At the HSE06 level, Al₂Si₂O₇ in C2/c shows a Raman scattering efficiency of the strongest peak above 50 cm⁻¹ (HSE06) of 11.4 10⁻⁹ per cm and steradian, a HSE06 differential Raman cross section per unit volume summed over all non-LO lines above 50 cm⁻¹ of 48.2 10⁻⁹ per cm and steradian, an area of the dominant Raman line normalised to that of the whole spectrum, from the HSE06 hybrid functional of 24 % and a highest zone-centre vibrational wavenumber from HSE06, excluding the LO shift of 1135 cm^-1.